First-principles data

Cs2ZnCo2S4 [P4_2/nnm]
functional: r²SCAN
theoretical band gap: 1.17 eV

Mn4TaS8 [R3m]
functional: r²SCAN
theoretical band gap: 0.00 eV